First-principles data

Calculations on a substitutional B impurity at the Ti site (B(Ti)) in cubic SrTiO3 with DFT-r2SCAN yield a Bader charge on B for defect charge state q = +3 of 2.41 e and a Bader charge on B for defect charge state q = -1 of 2.40 e.

Calculations on a substitutional B impurity at the Te site (B(Te)) in 2H-MoTe2 [P6_3/mmc] with r²SCAN+rVV10 (remark: this charge state isn't settled) yield a Bader charge on B for defect charge state q = +1 of -0.51 e.

Calculations on a substitutional B impurity at the Ge site (B(Ge)) in α-GeSe [Pnma] with r²SCAN+rVV10 yield a Bader charge on B for defect charge state q = +1 of 0.92 e and a Bader charge on B for defect charge state q = -1 of 0.41 e.

With DFT-r2SCAN, we obtain for B on Al's site in YAG (Y3Al5O12) [Ia-3d] (on the 24d site with 4 O neighbours at a mean 1.77 Å) (remark: this charge state isn't settled) a Bader charge on B for defect charge state q = +2 of 2.43 e.

Calculations on interstitial B in zinc-blende InP [F-43m] with r²SCAN+rVV10 (remark: may be far off, from a poor partition) yield a Bader charge on B for defect charge state q = +3 of 0.42 e, a Bader charge on B for defect charge state q = +1 of -0.88 e and a Bader charge on B for defect charge state q = 0 of -0.31 e.

With DFT-r2SCAN, we obtain for B on Si's site in beta-Si3N4 [P63/m] a Bader charge on B for defect charge state q = 0 of 2.27 e and a Bader charge on B for defect charge state q = -1 of 2.29 e.

With DFT-r2SCAN, we obtain for a substitutional B impurity at the Al site (B(Al)) in CuAu-ordered GaAlAs2 [P-4m2] (an ordered alloy) a Bader charge on B for defect charge state q = 0 of 0.26 e.

With DFT-r2SCAN, we obtain for interstitial B in B-Nb2O5 [C2/c] a Bader charge on B for defect charge state q = +3 of 2.44 e.

With DFT-r2SCAN, we obtain for B at an interstitial site (B(i)) in WO3 [P2_1/c] a Bader charge on B for defect charge state q = +3 of 2.43 e.

Calculations on a substitutional B impurity at the O site (B(O)) in Dy2O3 [Ia-3] with DFT-r2SCAN yield a Bader charge on B for defect charge state q = -2 of -1.83 e and a Bader charge on B for defect charge state q = -3 of -2.13 e.

Calculations on a neutral B atom on C's site in H-covered (0001) face of 4H-SiC (0.98 nm² cell) with r²SCAN+rVV10 yield a Bader charge of the B atom (in the second atomic layer) of -2.48 e, a Bader charge of the B atom (in the fourth atomic layer) of -2.57 e and a Bader charge of the B atom (in the sixth atomic layer) of -2.63 e.

Calculations on a substitutional B impurity at the Sn site (B(Sn)) in alpha-SnO with r²SCAN+rVV10 yield a Bader charge on B for defect charge state q = +1 of 2.39 e.